Simulation summary

We ran PBEsol on potassium hexafluoroosmate(V) (R-3) and found that its onset of strong absorption (10 per μm) is 4.259 eV, its reflectance at 589 nm is 6.475 %, its refractive index at 589 nm is 1.683, its extinction coefficient at 589 nm is 0.000, its refractive index at 193 nm is 1.430 and its extinction coefficient at 193 nm is 0.006.
We ran r²SCAN on chalcopyrite CuAlS2 (I-42d) (-1% biaxial strain in the (110) plane) and found that its onset of strong absorption (10 per μm) is 3.444 eV, its reflectance at 589 nm is 20.74 %, its refractive index at 589 nm is 2.672, its extinction coefficient at 589 nm is 0.000, its refractive index at 193 nm is 2.658 and its extinction coefficient at 193 nm is 1.004. Experiment gives unstrained CuAlS2 (chalcopyrite, I-42d) a refractive index of 2.4.